* monoclinic HfO2 (P21/c), In on Hf's site next to La on Hf's site, charge -1, spin 1/2, about C1 symmetry, nucleus: O with 1 Hf at 2.06 Å, 1 In at 2.08 Å, 1 O at 2.12 Å and 1 La at 2.35 Å, 2.12 Å from the atom with the most spin: r2SCAN on HSE06 geometries (remark: this charge is never the stable one) quadrupole coupling eQVzz/h of ¹⁷O -6.66 MHz, net spin on the atom (in its Voronoi cell) 0.447 electrons
* alpha-Al2O3 (R-3c), Cr on Al's site, charge +2, spin 1/2, about C1 symmetry, nucleus: O with 1 Cr at 1.68 Å and 3 Al at 1.99 to 2.23 Å, 1.68 Å from the atom with the most spin: HSE06 (remark: the sign means little, as η is near 1) quadrupole coupling eQVzz/h of ¹⁷O 1.67 MHz, field-gradient asymmetry η 0.90